First-principles data

WUB$_{4}$ (space group #65), +2% (001) biaxial strain by DFT-PBEsol => longest U–X distance (X = first-shell neighbor) 3.172 Å, strain component in the direction normal to (001) -2.025 %
UFe4Si4 (space group I4/m), +3.6% biaxial strain in the (001) plane by DFT-PBEsol (remark: not the ground state; doubtful) => longest U–X distance (X = first-shell neighbor) 3.221 Å